clean Ir(111) surface, surface Ir atom (bonded to 9 Ir, and to C of the adsorbate; 0.1 Å above the adsorbate-free surface's top heavy atom) beside intact adsorbed Ru(EtCp)2, adsorbate coverage of 0.98 per nm² | r2SCAN on r2SCAN+rVV10 geometries (remark: partly dissociated, with a bond stretched by over 18%; at best metastable, as a reacted form is lower) | Bader charge of Ir (ground state) 0.07 e | Bader charge of Ir (with the core hole, counting its charge) -0.10 e
additional Ir atom in F-doped silica glass (SiOF) with 7% F, charge state +2, ground-state site in each structural model, averaged over models | r²SCAN (remark: the glass is a bond-switching model) | Bader charge of Ir 1.10 e | net spin moment 1 μB